Calculated properties

gaseous W(CO)5(thf), name: pentacarbonyl(tetrahydrofuran)tungsten / binary-encounter-Bethe (BEB) theory on G0W0 levels//ωB97X-D3(BJ) (remark: not checked against measurements) / σ_ion (total, electron impact, 50 eV): 31.5 Å² / σ_ion (total, electron impact, 70 eV): 34.1 Å² / σ_ion (total, electron impact, 100 eV): 33.9 Å² / σ_ion (total, electron impact, 200 eV): 27.9 Å² / σ_ion (total, electron impact, 500 eV): 16.9 Å² / σ_ion (total, electron impact, 1000 eV): 10.4 Å²
Mg 2-atom cluster supported on TiN(111) with a complete NH layer occupying the next layer of N sites, lowest form found, unreacted with the surface / PBEsol (remark: the same calculation in r2SCAN+rVV10 missed its lab check; an idealized termination) / binding energy per atom relative to isolated adatoms (positive = bound): 0.08 eV / binding energy of one atom to the rest of the adsorbed cluster, relative to an isolated adatom (positive if bound): 0.16 eV / formation energy per atom relative to the bulk metal: 0.03 eV / per-atom atomization energy of the supported cluster, to free atoms and the bare surface: 1.69 eV